Calculated properties

crystal, symmetry, case, theory, remark, result
orthorhombic PtPd₂Ni₄, Cmmm, -, r²SCAN, -, field gradient Vzz (Pt) 6.68 ×10²¹ V/m²; field gradient's asymmetry (Pt) 0.06
epsilon-silver vanadium oxide, -, "Cl_O center, site 4i at 0.18 0 0.02, in equilibrium with the phases into which the crystal would decompose", r2SCAN with HSE06 band edges, further charges may be stable, formation energy with Fermi level at valence band top (charge +1) -0.30 eV
monoclinic SnMnLi₂S₄, Pc, -, r²SCAN, -, rms displacement along one axis at 298 K (Li) 0.149 Å; rms displacement along one axis at 298 K (Mn) 0.122 Å; rms displacement along one axis at 298 K (Sn) 0.107 Å; rms displacement along one axis at 298 K (S) 0.118 Å
tetragonal ordered FeSe₀.₅S₀.₅, P4mm, -, r2SCAN+rVV10 shifted to the HSE06 gap, -, refractive index at long wavelengths 2.87; electronic permittivity 8.34; refractive index at 589 nm 3.44; birefringence at long wavelengths 0.848; birefringence at 589 nm 1.709; onset of direct absorption at 1 per μm 2.08 eV
hexagonal AlIrTh, P6̄2m, "neutral V_Th center, Th-rich", r²SCAN, ends as Al on Th's site beside a vacancy of Al, formation energy 3.64 eV
LaNiRhSi2, I-4m2, -, r2SCAN + spin-orbit coupling, -, "orbital moments (spins along a, Rh) 0.010 μB; orbital moments (spins along a, Si) 0.002 μB"
orthorhombic SnAuNi₂, Pmmn, 197Au Mössbauer spectrum, r²SCAN, -, quadrupole splitting (Au) 0.17 mm/s; field gradient Vzz (Au) 1.56 ×10²¹ V/m²; field gradient's asymmetry (Au) 0.29
trigonal Os₂NiNa₃O₉, P3̄m1, -, r2SCAN+U, -, quadrupole coupling size (Os) 41.2 MHz; highest NQR line (Os) 20.6 MHz